Computed values

one-shot HSE06 on r2SCAN+rVV10 orbitals and geometries predicts that an unsupported (011) nanosheet comprising 8 cationic layers of orthorhombic Pca21-ZrO₂ (polar along c, each face carrying 1 NH₃ per 38 Å² surface cell) (remark: not checked against measurements; includes the effect of the field from its faces' net charge; it may have no barrier to the lower form; rough, as the bare film leaves this phase; only metastable) has a binding energy per adsorbed NH₃ relative to the pristine film (negative for favorable binding) of -0.140 eV.

HSE06 on r2SCAN+rVV10 geometries gives a free-standing (001) film of 6 cation layers cut from polar orthorhombic (Pca21) Hf0.5Zr0.5O2 (polar axis c, Hf and Zr in alternate planes, with 1 × (O replaced by N on the positive face and H⁺ added on the negative face) per 26 Å² cell) (remark: not checked against measurements; rough, as the bare film leaves this phase) an energy change ΔE on adding charges to the faces of the bare film by uptake of NH₃ and loss of H₂O (per pair, negative when favoured) of 2.744 eV.

r2SCAN on r2SCAN+rVV10 geometries predicts that a free-standing (011) film of 5 cation layers cut from polar orthorhombic (Pmn21) HfO2 (indexed on a 3.4 × 5.1 × 3.8 Å cell, with 1 × (F⁻ added on the positive face and O replaced by F on the negative face) per 43 Å² cell) (remark: not checked against measurements; includes the effect of the field from its faces' net charge; it may have no barrier to the lower form; rough, as the bare film leaves this phase; only metastable) has an energy change ΔE on adding charges to the faces of the bare film by uptake of HF and loss of H₂O (per pair, negative when favoured) of -0.463 eV.